Calculated properties

| Formula | Space group | System | Method | Remark | Result |
|---|---|---|---|---|---|
| GaP | - | Ni(Ga), net spin 3 μB at charge 0 and 2 μB at charge -1 | HSE06 | such barriers missed their lab check, and real ones can be far lower | Marcus capture barrier (hole capture at charge -1) 0.04 eV |
| Ge on Si's site near the interface of HfO2/SiO2 on Si(001) | - | 0.7 Å into the amorphous SiO2 from interface 2, the first interface of SiO2 with HfO2, at a site bonded to 4 O | r2SCAN | one site in one model; one charge is only metastable; includes a wider rearrangement of the stack; not converged with the cell's size; the same calculation in HSE06 missed its lab check | transition level above valence band of Si (0/-2) -0.14 eV; transition level above valence band of Si (-1/-2) -0.59 eV |
| amorphous InGaZnO4 generated with a cooling rate of 3 K/ps | - | O atom (bonded to 1 In, 1 Ga and 1 Zn; 3.27 Å from the defect) at an O vacancy holding one H (charge +1; as H on metal; the missing O was bonded to 1 In, 1 Ga and 1 Zn; nearest metals Zn at 1.8 Å, In at 2.0 Å, Ga at 2.5 Å, Ga at 3.3 Å and In at 3.7 Å) | HSE06 on r2SCAN geometries | such values missed their lab check; a learned potential made the glass | quadrupole coupling C_Q of ¹⁷O 5.47 MHz |
| amorphous In-Ga-Zn oxide (In:Ga:Zn = 1:1:4) | - | O atom (bonded to 1 In, 1 Ga and 1 Zn; 2.55 Å from the defect) at interstitial H (charge -1; as H on metal; nearest metals Zn at 1.8 Å, Ga at 1.8 Å, Zn at 2.2 Å, Zn at 2.5 Å and Zn at 2.7 Å) | LAK on r2SCAN geometries | such values missed their lab check; a learned potential made the glass; usually not the lowest form at this charge | quadrupole coupling C_Q of ¹⁷O 4.73 MHz |
| HfO2 | No. 29 | (Ta(Hf)–Sr(Hf)) defect complex, charge -2, spin 1/2, about C1 symmetry, nucleus: Hf with 7 O at 2.04 to 2.24 Å, 3.44 Å from the atom with the most spin | PBEsol on HSE06 geometries | hardly checked against measurements for such a metal; the electron may be partly the host's own; the isotropic part lacks core polarization | isotropic ¹⁷⁷Hf hyperfine coupling a 19.5 MHz; axial ¹⁷⁷Hf hyperfine coupling b (A∥ = a + 2b) -0.44 MHz |
| Al–N bond oxidation in Al(OH)2(H2O)-NH2 (AlN cluster model) by aqueous H2O2 | - | 3 further explicit waters, etchant at 1 mol/L, multistep oxidation | ωB97M-V/SMD//B3LYP-D4 | this method missed its lab check; probably too high, as this functional overestimates saddles with a long O-O bond; the metal has fewer neighbors than in many solids, so may react far more easily than its film; the metal may hold too few waters; ωB97M-V's barriers on metals are below measured ones | Gibbs energy barrier at 25 °C (largest rise from the reactants or any minimum reached first) 150.7 kJ/mol; log10 of the Eyring rate per bond in s⁻¹ (25 °C, 1 mol/L of etchant) -13.6 |
| β-Si3N4 | P63/m | Al on Si's site next to interstitial H, net spin 1 μB at charge -1 and 0 μB at charge -2 | r2SCAN | one charge is never the lowest (negative U); it has rearranged away from the named sites; the pair isn't bound at some charges; one vibration describes it poorly; such values missed their lab check | Huang Rhys factor (charge -1, from the geometry of charge -2) 34; effective phonon energy (charge -1, along the -1/-2 configuration coordinate) 52 meV; Huang Rhys factor (charge -2, from the geometry of charge -1) 16; effective phonon energy (charge -2, along the -1/-2 configuration coordinate) 101 meV; emission width at 0 K (electron capture at charge -1) 0.46 eV |
| Nb4N3 | No. 139 | gold diffusion via vacancies, on Nb's site, paired with a vacancy of Nb | r2SCAN | not checked against measurements; activation energies built on it missed their lab check | migration barrier (within the (001) plane) 4.17 eV; upper bound on the migration barrier (in all three dimensions) 4.80 eV; top of the highest hop in which the guest moves (above the lowest guest-vacancy pair) 2.25 eV |
| subsurface phosphorus occupying an interstitial position in Pd(111) | - | 1.7 P atoms/nm², most stable site up to 2.15 Å deep | r2SCAN+rVV10 on rescaled rev-vdW-DF2 geometries | the same calculation in rev-vdW-DF2 missed its lab check on pure metals | absorption energy (P taken from gaseous PH3 minus 3/2 H2, negative if exothermic) -2.31 eV; energy relative to P on the surface -0.25 eV |
| S solute at the (11-22)[1-100] symmetrical tilt grain boundary in hcp Ru | - | one solute atom per 0.95 nm² | RPBE | only its sign in r2SCAN was checked against measurements | Rice-Wang change in the work of separation per solute atom (negative if embrittling) (solute at its most stable site on either fracture surface) -3.81 eV |
| shorted capacitor of tetragonal (P4mm) PbTiO3 (001) between Ru(0001) electrodes | - | 11 cation planes thick, ending in TiO2, hcp Ru strained to fit the film, abrupt single-domain model | PBEsol on r2SCAN+rVV10 geometries | the same calculation in r2SCAN+rVV10 missed its lab check; a band edge is near the Fermi level in r2SCAN+rVV10, so carriers may spill into the film; electrons in the film probably pin an interface's barrier; includes any change in the interface's bonding | change in the electron barrier on polarization switching (pointing away from the electrode minus toward it) 0.13 eV |
| amorphous In-Ga-Zn oxide (In:Ga:Zn = 1:3:6) | - | defect-free, quenched sample 6 | r2SCAN ΔSCF | such values missed their lab check; a learned potential made the glass | change in the mean binding-energy difference O 1s less In 3d (relative to crystalline In2O3) 0.14 eV; change in the mean binding-energy difference O 1s less Ga 2p (relative to crystalline β-Ga2O3) -0.17 eV; change in the mean binding-energy difference O 1s less Zn 2p (relative to crystalline ZnO) -0.26 eV |